Compound & Symmetry & Theory & Remark & Magnetic moment [Bohr magnetons per atom] \\
\hline
Ga(NH2)F2 & Pnma, #62 & vdW-DF3-opt2 & - & 0.00 \\
BaC3F & P-3m1, #164 & r2SCAN meta-GGA & - & 0.00 \\
La3BiO3 & P4_2/mnm, #136 & r2SCAN meta-GGA & - & 0.00 \\
IrAl6 & Cmcm, #63 & DFT (PBEsol) & - & 0.00 \\
W5Si6 & I4/mmm, #139 & r2SCAN meta-GGA & - & 0.00 \\
Cs2HgSnS4 & Pbca, #61 & r2SCAN+rVV10 & - & 0.00 \\
Dy2CF2 & P-3m1, #164 & r2SCAN meta-GGA & 4f moments left out & 0.00 \\
PdAuBi3 & Pm, #6 & r2SCAN+rVV10 & - & 0.00 \\
Mg2MnFe2H10 & P1, #1 & r2SCAN meta-GGA & - & 0.00 \\
CaCdAlSiAs & P3m1, #156 & r2SCAN meta-GGA & - & 0.00 \\
CeSc8Ge2S8 & P2/m, #10 & r2SCAN meta-GGA & the magnetic order is undecided & 0.06 \\
barium telluride & R-3m, #166 & r2SCAN+rVV10 & - & 0.00 \\
Rb3TeF & Pm-3m, #221 & r2SCAN+rVV10 & - & 0.00 \\
silver tantalate & Pnn2, #34 & r2SCAN meta-GGA & - & 0.00 \\
HgZn2Si3As6 & Pna2_1, #33 & r2SCAN meta-GGA & - & 0.00 \\
Ca2YCuS4 & Pnma, #62 & r2SCAN meta-GGA & - & 0.00 \\
CaAl2Si2 & P-3m1 & r2SCAN meta-GGA & - & 0.00 \\
BaLaPd2 & Pbcm & r2SCAN meta-GGA & - & 0.00 \\
Sc6V26C27 & Pm-3m, #221 & r2SCAN meta-GGA & the magnetic order is undecided & 0.01 \\
Ba2Zr2O5 & P4/mmm, #123 & r2SCAN meta-GGA & - & 0.00 \\
Y10AlGe5 & Amm2, #38 & r2SCAN meta-GGA & - & 0.00 \\
CsSbN2 & Pbca, #61 & r2SCAN+rVV10 & - & 0.00 \\
MgCrN2 & R-3m, #166 & r2SCAN meta-GGA & - & 0.50 \\
Sn3Ge(PO4)4 & P2_1, #4 & r2SCAN meta-GGA & - & 0.00 \\
hafnium ditelluride & Fd-3m, #227 & optB86b-vdW & - & 0.00 \\
Sm3AsS3 & R3c & r2SCAN+rVV10 & 4f moments left out & 0.00 \\
HfZr4N6 & Cmcm, #63 & r2SCAN meta-GGA & - & 0.00 \\
BiRh15(BO3)16 & R-3 & B3LYP & - & 0.00 \\
Ca3Co2PdN2 & P-4m2, #115 & r2SCAN meta-GGA & - & 0.00 \\
Nd2Te5 & Cmcm, #63 & r2SCAN+rVV10 & 4f moments left out & 0.00 \\
TiSeS & P-3m1, #164 & r2SCAN+D4 & - & 0.00 \\
Ca2Rh6B & Fm-3m, #225 & DFT (PBEsol) & - & 0.00 \\